PBE surface energies in the Wulff construction run on AuMg (B2) for Mg richness = 0.95 finished: {100} facet fraction = 17.5 %